DFT results

The 36 Ga atoms in amorphous In-Ga-Zn-O (In:Ga:Zn = 1:2:1) (pristine, quenched model 7) was studied in r²SCAN with semicore states (remark: such values missed their lab check; a learned potential made the glass), where its mean size of the quadrupole coupling C_Q of ⁷¹Ga (over all) equals 16.9 MHz, its mean size of the quadrupole coupling C_Q of ⁷¹Ga (over the 20 bonded to 4 O) equals 16.4 MHz and its mean size of the quadrupole coupling C_Q of ⁷¹Ga (over the 16 bonded to 5 O) equals 17.5 MHz.
Within LAK on r²SCAN geometries, the 36 Ga atoms in amorphous In-Ga-Zn-O (In:Ga:Zn = 2:3:1) (pristine, quenched model 4) (remark: such values missed their lab check; a learned potential made the glass) is found to have a mean size of the quadrupole coupling C_Q of ⁷¹Ga (over all) of 13.6 MHz, a mean size of the quadrupole coupling C_Q of ⁷¹Ga (over the 24 bonded to 4 O) of 13.8 MHz and a mean size of the quadrupole coupling C_Q of ⁷¹Ga (over the 10 bonded to 5 O) of 13.7 MHz.